First-principles data

fluorinated anatase TiO2(101), with 5.2 terminal F and 5.2 bridging F per nm², surface F atom (bonded to 2 Ti; 1.1 Å below the surface's top heavy atom; one of 6 alike) / r2SCAN+rVV10 / distance from F to its nearest bonded Ti neighbour 1.98 angstrom / longest F–Ti bond length 1.99 angstrom